DFT results

r2SCAN predicts that an AlB2-type scandium diboride(10-11) slab (remark: on (10−11), next to B and Sc) has a r2SCAN dissociative adsorption energy of H₂ (adjacent fragments) of -0.98 eV.
r2SCAN gives a D019 trititanium aluminide(0001) slab (remark: on (0001), next to Al and Ti) a r2SCAN dissociative adsorption energy of H₂ (adjacent fragments) of -2.03 eV.
r2SCAN gives an AgMg₂GaS₄(110) slab (Pmn2₁, #31) (remark: on (110), next to Mg and S) a r2SCAN dissociative adsorption energy of H₂ (adjacent fragments) of 1.30 eV.
r2SCAN predicts that the (130) surface of Zr4AlN2 (Cmcm) (remark: on (130), next to Al and Zr) has a r2SCAN dissociative adsorption energy of H₂ (adjacent fragments) of -2.14 eV.
r2SCAN gives an AlB2-type gadolinium diboride(10-11) slab (remark: on (10−11), next to B and Gd) a r2SCAN dissociative adsorption energy of H₂ (adjacent fragments) of -1.25 eV.
r2SCAN predicts that the (010) surface of HfZr3N (Pmn21) (remark: on (010), next to Hf and Zr) has a r2SCAN dissociative adsorption energy of H₂ (adjacent fragments) of -2.29 eV.
r2SCAN predicts that a Ti₅Sb₃(010) slab (Pnma, #62) (remark: on (010), next to Ti) has a r2SCAN dissociative adsorption energy of H₂ (adjacent fragments) of -0.69 eV.
r2SCAN predicts that a MnNi₅(131) slab (Cmmm, #65) (remark: on (131), next to Mn and Ni) has a r2SCAN dissociative adsorption energy of H₂ (adjacent fragments) of -1.24 eV.
r2SCAN gives a Nb₃Zn₃N(111) slab (Fd-3m, #227) (remark: on the Zn side of (111), next to Nb and Zn) a r2SCAN dissociative adsorption energy of H₂ (adjacent fragments) of -2.03 eV.
r2SCAN predicts that a Ca₃Ag₃In₈(100) slab (Immm, #71) (remark: on (100), nearest to In) has a r2SCAN dissociative adsorption energy of H₂ (adjacent fragments) of -0.22 eV.
r2SCAN predicts that a TaMnSi(131) slab (P-62m, #189) (remark: on the MnSi side of (131), nearest to Mn) has a r2SCAN dissociative adsorption energy of H₂ (adjacent fragments) of -1.73 eV.
r2SCAN gives the (110) surface of SrV3O6 (Immm) (remark: on (110), next to O and V) a r2SCAN dissociative adsorption energy of H₂ (adjacent fragments) of 0.57 eV.